At the PW91 level, a (110)-oriented surface of ThSi2-type BaGe₂ (thickness t = 10.0 Å) shows an electronic DOS in a window of about ±0.2 eV centered on the Fermi energy of 0.408 states/eV per atom.
At the DFT (PBEsol) level, a (100)-oriented surface of ordered MoAs₀.₅P₀.₅ (space group #31) (thickness t = 9.8 Å) shows an electronic DOS in a window of about ±0.2 eV centered on the Fermi energy of 0.637 states/eV per atom.
At the DFT (PBE) level, a (112̄0)-oriented surface of LiPt (space group #187) (thickness t = 6.9 Å) (remark: doubtful) shows an electronic DOS in a window of about ±0.2 eV centered on the Fermi energy of 0.509 states/eV per atom.
According to DFT (PBEsol), a thin film exposing the (110) face of RuAl (thickness of about 12 Å, with substitution of the outermost Al by Ti) has an electronic DOS in a window of about ±0.2 eV centered on the Fermi energy of 0.625 states/eV per atom.
At the DFT-LDA level, a thin film exposing the (100) face of Lu₂Pd₂In (~8 Å thick, indexed on the ordered crystal's axes, outermost Lu replaced by Sc) (remark: doubtful) shows an electronic DOS in a window of about ±0.2 eV centered on the Fermi energy of 0.741 states/eV per atom.
According to DFT (PBE), a (100)-oriented surface of PdNiGe₂ (space group #31) (thickness t = 5.3 Å) has an electronic DOS in a window of about ±0.2 eV centered on the Fermi energy of 0.447 states/eV per atom.
According to DFT-LDA, a sheet of NbSSe (space group R3m) (3 layers) has an electronic DOS in a window of about ±0.2 eV centered on the Fermi energy of 0.888 states/eV per atom.
According to DFT (PBEsol), a (100)-oriented surface of CoPtGeSi (space group #4) (thickness t = 9.5 Å) (remark: doubtful: the k-mesh, or the interpolation on it, may be too coarse) has an electronic DOS in a window of about ±0.2 eV centered on the Fermi energy of 0.523 states/eV per atom.
According to PBE+SOC, a (0001)-oriented surface of 4H-Ag (thickness t = 7.0 Å) (remark: doubtful) has an electronic DOS in a window of about ±0.2 eV centered on the Fermi energy of 0.306 states/eV per atom.
At the DFT-LDA level, a sheet of NbWS4 (space group C2/m) (2 layers) shows an electronic DOS in a window of about ±0.2 eV centered on the Fermi energy of 0.463 states/eV per atom.
At the DFT-LDA level, a (100)-oriented surface of TaV (space group #65) (thickness t = 8.0 Å) shows an electronic DOS in a window of about ±0.2 eV centered on the Fermi energy of 1.168 states/eV per atom.
According to DFT-LDA, a (010)-oriented surface of TiMoSi₂ (space group #11) (thickness t = 4.0 Å) has an electronic DOS in a window of about ±0.2 eV centered on the Fermi energy of 0.747 states/eV per atom.